Calculated properties

monoclinic Ga6Se5S (space group #8); rVV10; hole mass (harmonic mean over directions): 0.145 m_e
orthorhombic calcium zirconium oxide (space group #62); GGA-PBEsol; hole mass (harmonic mean over directions): 0.844 m_e; median energy of the optical transitions: 7.907 eV
orthorhombic MgGeSbAs (space group #24); mBEEF; hole mass (harmonic mean over directions): 0.163 m_e
orthorhombic InGa2P2Sb (space group #44); HLE16 (remark: doubtful); hole mass (harmonic mean over directions): 0.392 m_e
monoclinic Sr4O3F2 (space group #12); DFT-LDA (remark: doubtful); hole mass (harmonic mean over directions): 1.892 m_e
tetragonal RbKNaReO4 (space group #82); DFT-LDA (remark: doubtful); hole mass (harmonic mean over directions): 4.838 m_e
cubic MnZnGa4O8 (space group #216); BEEF-vdW (remark: doubtful); hole mass (harmonic mean over directions): 3.538 m_e
rhombohedral Rb3K2LiBi2 (space group #166); HSE06 hybrid DFT; hole mass (harmonic mean over directions): 0.965 m_e; shear modulus (Hill average): 5.33 GPa; Young's modulus (Hill average): 13.86 GPa; elastic constant C11: 24.87 GPa; elastic constant C12: 8.73 GPa; elastic constant C13: 2.33 GPa
triclinic AuGaBrI3 (space group #1), nanosheet, 2-layer-thick film; TASK (remark: doubtful); hole mass (harmonic mean over directions): 1.212 m_e
monoclinic Cs2BaCd2O4 (space group #12); r2SCAN meta-GGA (remark: doubtful); hole mass (harmonic mean over directions): 2.038 m_e
monoclinic InGa3P2As2 (space group #8); HSE06 hybrid DFT; hole mass (harmonic mean over directions): 0.233 m_e; energy of mixing from In2PAs and Ga2PAs in the Pmc21 structure: 23.94 meV/atom
rhombohedral KIrS2 (space group #160); optB86b-vdW; hole mass (harmonic mean over directions): 0.993 m_e